When TaNbWMo in P4_222, No. 93 is calculated with TM, the DOS within ~0.4 eV of EF is 0.747 states/eV per atom. When AuMgBi in P3m1, No. 156 is calculated with MACE-MPA-0 (machine-learned potential), the compression modulus is 46 GPa. When ZnPbO3 in R32 is calculated with hybrid DFT (HSE06), the calculated minimum vertical band gap is 1.320 eV. When KPbBr3 in Pnma, No. 62 is calculated with DFT (PBEsol), the calculated minimum vertical band gap is 3.303 eV. We ran MS-PBEl on Rb4HfO4 in I-42m, No. 121 and found that its hole effective mass (harmonic mean over directions) is 7.219 m_e. When SrTaNO2 in Pmc2_1, No. 26 is calculated with hybrid DFT (HSE06), the strong-absorption edge at α = 10 × 10⁴ cm⁻¹ is 3.923 eV, the real part of the complex refractive index at 589 nm is 2.399, the extinction coefficient κ (λ = 589 nm) is 0.001 and the real part of the complex refractive index at 193 nm is 2.252. When SnPbSe2 in P4/mmm, No. 123 is calculated with DFT (r2SCAN), the ρ is 7.066 g/cm³, the nearest-neighbor distance averaged over all atoms is 3.052 angstrom, the length of lattice vector a is 4.316 angstrom, the lattice parameter c is 6.104 angstrom and the ⟨dNN⟩ (Pb site, 6-fold coordination) is 3.052 angstrom. When Be4FeSn in F-43m is calculated with AM05, the calculated minimum vertical band gap is 0.462 eV. We ran DFT (PBEsol) on Eu3SnZnTe5 in R3m and found that its magnetic moment is 2.10 Bohr magnetons per atom. When Ru7Co in Fm-3m, No. 225 (+1.6% biaxial strain in the (001) plane) is calculated with DFT (PBEsol), the atomic volume is 13.2 A^3/atom. When Al6NAs5 in R3, No. 146 is calculated with GFN1-xTB (tight binding), the compression modulus is 53 GPa. When BeHg2Zn2S5 in C222_1, No. 20 is calculated with PET-OMAD-S (machine-learned potential), the ΔEf is -0.60 eV/atom.